Crystal, Space group, Case, Theory, Remark, Result
IrRuTaSc, F-43m, "hafnium replacing tantalum (Hf_Ta), 1 in 8", rMS-RPBEl, doubtful: it includes the strain energy of another functional's geometry, ΔE_sub -1.21 eV
Pd2YbSi2, I4/mmm, "neutral hydrogen interstitial defect (H_i), 25-atom cell", DFT-r2SCAN, -, maximum host-atom displacement 0.061 angstrom
AlV3Nb2(10-10), P63/mmc, 8.4 Å film, SG4, -, work function 3.92 eV
In2BNP2, P3m1, "germanium replacing boron (Ge_B), 1 in 4", DFT-r2SCAN, -, density of electronic states g(E) within roughly 0.4 eV on either side of the Fermi level 0.115 states/eV per atom
V2W2S5Se3, P3m1, "aluminum replacing tungsten (Al_W) (site 2 of 2), 1 in 6", r2SCAN+D3(BJ), -, density of electronic states g(E) within roughly 0.4 eV on either side of the Fermi level 0.305 states/eV per atom; spin polarisation of the electronic states near the Fermi level -19.62 %; total spin magnetic moment of the cell 5.743 μ_B; maximum local spin moment 0.992 μ_B
Zn7Rh, Fm-3m, "iridium replacing rhodium (Ir_Rh), 1 in 4", DFT-HSE06, -, ΔE_sub 0.66 eV
copper(II) tantalate, P-1, -, r2SCAN+D3(BJ)-ATM, not the ground state, enthalpy of formation -2.52 eV per atom
Ti3WRu2, P4/mmm, -, PET-OMAD-S (machine-learned potential), -, elastic stiffness constant C44 66.33 GPa; ν (Hill average) 0.328; longitudinal sound speed in the polycrystalline material 5.470 km/s; transverse wave speed cT in a polycrystalline solid 2.766 km/s; Debye temperature from elastic wave velocities 378.0 K